| Formula | Space group | Method | Result |
|---|---|---|---|
| Sr4CoMn2O9 | P1 | r²SCAN+U | ratio of bulk to shear moduli (K/G) 1.83; longitudinal elastic wave velocity (v_l) 6.20 km s⁻¹; transverse sound velocity 3.48 km s⁻¹; Debye-averaged speed of sound 3.88 km s⁻¹; θ_D 492 K; glass limit of κ_lat 1.3 W/(m K) |
| ScZrZnAl | No. 99 | r²SCAN | 3d-projected local density of states at the Fermi level per eV per scandium atom 0.57; 4d-projected local density of states at the Fermi level per eV per zirconium atom 0.43; 3d-projected local density of states at the Fermi level per eV per zinc atom 0.007; 3p-projected local density of states at the Fermi level per eV per aluminum atom 0.063 |